Simulation summary

BrI3O2Ru2 (C2)
functional: r2SCAN+rVV10
mean atomic volume: 23.5 A^3/atom

CGe4Si (P3m1)
functional: r2SCAN
average DOS within approximately ±0.2 eV of the Fermi level: 0.083 states/eV per atom

Ag3O4V (P-43m), on the lattice of Ag3PO4
functional: WC
calculated E_gap: 0.00 eV

KLiO2Zn (C2/m)
functional: r2SCAN
unit cell dimension a: 10.77 Å
b-axis lattice constant: 3.335 Å
lattice parameter c: 8.205 Å
crystallographic density D_x: 3.736 g/cm^3
average nearest-neighbor distance: 2.117 Å
lattice angle β of the conventional cell: 120.0 deg

Co3Ni3Pt2 (Pmmm)
functional: PBEsol
mean atomic volume: 11.7 A^3/atom

MoNbTaW (P4222)
functional: HSE12s
calculated E_gap: 0.00 eV

SeTe4Zn5 (I-4)
functional: MACE-MPA-0 (machine-learned potential)
bulk modulus K: 47 GPa

In5Ga3Se8 (P3m1), +2% uniaxial strain along [11-20]
functional: r2SCAN+D3(BJ)
mean atomic volume: 27.9 A^3/atom

Ti4Pt5Pd (P4/mmm)
functional: MS1
remark: doubtful: it includes the strain energy of another functional's geometry
formation energy from the elements: -0.87 eV atom⁻¹

MgSnF6 (R-3)
functional: RPA@r2SCAN
formation energy from the elements: -3.11 eV atom⁻¹

CoTa (P4/nmm)
functional: PBEsol
remark: doubtful: it relaxed to a cell whose proportions differ from the given one's by over 8%
net magnetic moment μ: 0.07 Bohr magnetons per atom

TiCo4Cu (F-43m), on the lattice of TiCo4Pt
functional: revTPSS
remark: doubtful
average DOS within approximately ±0.2 eV of the Fermi level: 1.175 states/eV per atom
spin polarization around the Fermi energy: -66.55 %
maximum spin magnetic moment on a single atom: 1.426 μ_B